an As dangling bond backed by one each of Al, Ga and In, with an O atom added, near the interface of Al2O3 on As-terminated In0.5Ga0.5As(001) (0.8 Å into the In0.5Ga0.5As from interface 2, the lower As-terminated (001) face of In0.5Ga0.5As against Al2O3) was studied in HISS (remark: one site in one model; shallow levels aren't counted; a lower structure may be missing; the passivant also bonds to other atoms), where its stable charge state at the VBM of In0.5Ga0.5As equals 1 e and its favored charge state under n-type-limit conditions, E_F = E_C of In0.5Ga0.5As equals -1 e.